Compound & System & Method & Remark & Result \\
\hline
non-crystalline Ga-Zn oxide of metal composition Ga:Zn = 1:5 & Zn atom (bonded to 4 O at 1.93 to 2.26 Å), defect-free, quenched sample 7 & r²SCAN with semicore states & such values missed their lab check; a learned potential made the glass & QCC C_Q for Zn-67 35.0 MHz \\
amorphous In-Ga-Zn oxide (In:Ga:Zn = 3:1:2) & Zn atom (neighbours O at 1.88, 1.93, 1.99 and 2.11 Å; nearest metal Ga at 3.14 Å; 2.43 Å from the defect) at interstitial H (charge +1; as a hydroxyl; nearest metals Zn at 2.4 Å, In at 2.5 Å, Zn at 2.7 Å, In at 2.8 Å and Ga at 2.8 Å) & HSE06 on r²SCAN geometries & such values missed their lab check; a learned potential made the glass & QCC C_Q for Zn-67 25.3 MHz; asymmetry parameter η of the electric field gradient tensor 0.48 \\
non-crystalline In-Zn oxide of metal composition In:Zn = 1:3 & Zn atom (bonded to 4 O; 2.71 Å from the defect) at an O vacancy (charge +2; the missing O was bonded to 1 In and 3 Zn; nearest metals Zn at 2.3 Å, In at 2.3 Å, Zn at 2.6 Å, Zn at 2.7 Å and Zn at 2.7 Å) & HSE06 on r²SCAN geometries & such values missed their lab check; a learned potential made the glass & QCC C_Q for Zn-67 21.1 MHz \\
non-crystalline Ga-Zn oxide of metal composition Ga:Zn = 1:2 & Zn atom (bonded to 4 O; 3.28 Å from the defect) at an O vacancy holding two H (charge +2; as one H on metal and a hydroxyl; the missing O was bonded to 1 Ga and 3 Zn; nearest metals Ga at 1.7 Å, Zn at 2.3 Å, Zn at 2.8 Å, Zn at 3.0 Å and Zn at 3.4 Å) & LAK on r²SCAN geometries & such values missed their lab check; a learned potential made the glass & QCC C_Q for Zn-67 21.0 MHz \\